DFT results

Formula; System; Functional; Remark; Result
4H-silicon carbide; defect pair of the Si vacancy and O in an interstitial position, 4H polytype, charge +1, spin 1/2, on the hexagonal site of Si, about Cs symmetry, nucleus: C with 4 Si at 1.88 to 1.89 Å, 2.89 Å from the atom with the most spin; PBEsol on HSE06 geometries; a lower, rearranged state exists; "A_iso(¹³C) 11.8 MHz; ¹³C anisotropic hyperfine parameter b (A∥ = a + 2b) 4.95 MHz; Voronoi atomic spin population ρ 0.046 electrons"
cubic diamond (carbon); substitutional Mg atom, charge +1, spin 3/2, about Td symmetry, nucleus: C with 4 C at 1.49 to 1.55 Å, 1.49 Å from the atom with the most spin, mean of 12 alike; r2SCAN on HSE06 geometries; in a test radical the isotropic part was over 25% off the all-electron value; "A_iso(¹³C) -4.77 MHz; ¹³C anisotropic hyperfine parameter b (A∥ = a + 2b) 1.00 MHz"